Q: What does PBEsol give for a single W adatom on the Cu(100) surface whose outermost layer is one-quarter Ru (remark: a lower site may have been missed; the adatom is metastable, as it's lower once it enters or rearranges the surface; the added element's arrangement is assumed)?
A: The energy change on exchange with a surface atom is -1.707 eV.

Task: estimate the r2SCAN+rVV10 result for the etch step (*Ge)2GeF2 + H2O(g) → (*Ge)GeF2(OH) + *GeH (H2O breaking the Ge-Ge back bond; once the site has reacted with 1 F2) on F-terminated Ge(100)-(2×1) (one F per dimer atom) (1.28 nm² cell).
Answer: Ge-O distance at the transition state (a bond that the reaction forms) 1.82 Å, Ge-H distance at the transition state (a bond that the reaction forms) 1.72 Å, O-H distance at the transition state (a bond that the reaction breaks) 1.33 Å, Ge-Ge distance at the transition state (a bond that the reaction breaks) 3.87 Å and lower bound on the transition state's imaginary frequency 795 cm-1